Calculated properties

DFT (PBEsol) predicts that magnesium hexafluorosilicate in Fm-3m (remark: without LO-TO splitting) has a highest optical phonon frequency at Γ of 720 cm-1.

PET-OMat-S (machine-learned potential) gives ZnAl4Sb4S in R3m a wavenumber of the lowest-lying optical phonon at the Brillouin zone centre (negative if imaginary) of 36.28 cm-1.

HSE06 hybrid DFT gives InGa4P4Sb in Cm a mean separation ⟨d⟩ between indium and its 4 closest neighbors of 2.545 angstrom and a mean separation ⟨d⟩ between gallium and its 4 closest neighbors of 2.444 angstrom.

DFT (PBEsol) predicts that Y<sub>2</sub>S<sub>2</sub>Se in Immm (remark: without LO-TO splitting) has a highest optical phonon frequency at Γ of 305 cm-1.

r2SCAN meta-GGA predicts that LaCuAl in Imm2 has an electron-phonon resistivity at 300 K of 75.2 μΩ cm.

DFT (PBEsol) predicts that InAl<sub>2</sub>BN<sub>4</sub> in P-42m (+2.4% [001] uniaxial strain) has a total energy per atom referenced to zero strain of 3.826 meV/atom and a uniaxial normal stress (compression negative) of 5.243 GPa.

MACE-MPA-0 (machine-learned potential) predicts that stannite-type copper zinc germanium selenide (+1% (001) biaxial strain) (remark: without LO-TO splitting) has a highest optical phonon frequency at Γ of 240 cm-1.

GAM predicts that Na<sub>2</sub>TlNbO<sub>4</sub> in I-42m has an ε<sub>s</sub> of 25.6.

r²SCAN+D3(BJ) predicts that Sr<sub>2</sub>CuZn in R3m has a bulk modulus K of 24 GPa.

r2SCAN meta-GGA gives HfAuLi<sub>2</sub> in F-43m (remark: without LO-TO splitting) a highest optical phonon frequency at Γ of 398 cm-1.

HSE06 hybrid DFT gives MgPt<sub>2</sub>Ni in Cmmm (remark: without LO-TO splitting) a highest optical phonon frequency at Γ of 313 cm-1.

PBEsol+DMFT gives Sc<sub>3</sub>CoIn<sub>2</sub> in P4/mmm a maximum dynamically screened moment of a d shell in the paramagnetic state of 0.519 μB, a largest instantaneous d-shell moment m<sub>inst</sub> of 1.493 μB and a quasi-particle mass in units of the bare band mass of 1.333.